Calculated properties

With PBEsol ΔSCF on HSE06 geometries, we obtain for a Si atom (bonded to 1 N at 1.85 Å and 3 Si at 2.33 to 2.45 Å; bonded to the added N; 2.4 Å into the Si from the interface) at a Si dangling bond (backed by three Si) with N in place of the Si (charge 0; 1.8 Å into the Si from the interface) in a stack of nitrided SiO2 on Si(001) (remark: atoms' shifts narrowly missed their lab check; one small model of the interface; the frozen core made Si's shifts 12% too large in test molecules) a change in the same atom's Si 2p binding energy on introducing the defect of 0.87 eV, an initial-state contribution to the Si 2p core-level shift relative to the same atom without the defect of 0.89 eV and a final-state term of ΔEB(Si 2p) relative to the same atom in the defect-free model of -0.02 eV.